Computed values

Formula & Space group & Case & Method & Remark & Result & expt. \\
\hline
MgCdTe2 & P3m1 & (11-20) surface, 4.6 Å film & PBE+D4 & doubtful: it includes the strain energy of another functional's geometry & E_surf 0.36 J m⁻² & - \\
trigonal Ga2TeSe & P3m1 & neutral Cu in an interstitial position, simulation box of 48 atoms & PBE+D3(BJ) & - & displacement d_max of the most displaced host atom 0.178 Å & - \\
rhombohedral Sr3LaSi8 & R32 & Ga on the Si site (site 1 of 2), 1 in every 16 substituted & optB88-vdW & - & density of electronic states g(E) within roughly 0.4 eV on either side of the Fermi level 0.299 states/eV per atom & - \\
tetragonal SrSnP(100) surface & P4/nmm & 10.8 Å thick & r²SCAN & doubtful: the k-mesh, or the interpolation on it, may be too coarse & density of electronic states g(E) within roughly 0.2 eV on either side of the Fermi level 0.362 states/eV per atom & - \\
Hf2ZrC3 & P-3m1 & (10-10) surface, 8.6 Å film & PBE & - & mean distance to the closest neighbouring atom 2.196 Å; distance between the top and bottom atomic planes of the slab 7.186 Å; shortest interatomic distance 2.128 Å & - \\
GeSb2Se4 & R3m & sheet, 1 layer & rev-vdW-DF2 & doubtful & valence band maximum below the vacuum level 5.03 eV & - \\
tetragonal CuAl & P4/mmm & - & PET-OMat-S (machine-learned potential) & - & formation energy per atom -0.17 eV atom⁻¹ & CuAl (C2/m): formation enthalpy = -9.8 kcal/mol, or -0.212 eV/atom (298 K) \\
orthorhombic FeSb2(010) surface & Pnnm & 6.5 Å thick & PBE & - & E_surf 0.93 J m⁻² & - \\
ferroelectric LiTaO3 & - & neutral Ta vacancy, simulation box of 40 atoms & optB88-vdW & - & net spin magnetic moment per cell 5 μ_B; max. atomic spin moment ms 0.815 μ_B & - \\
Na2H6SeSO10 & P1 & neutral S interstitial, 40-atom cell & PBE0+D3(BJ) & - & computed maximum bandgap in the neighbourhood of the Fermi energy 4.827 eV; computed gap between the highest occupied and lowest unoccupied levels 4.827 eV & - \\
monoclinic Ga3AsPN & P21 & - & r2SCAN+rVV10 & doubtful: it includes the strain energy of another functional's geometry & formation energy per atom -0.44 eV atom⁻¹ & - \\
h-WO3(11-20) surface & P6/mmm & 12.4 Å thick & HSE06 & - & valence band maximum below the vacuum level 7.28 eV & - \\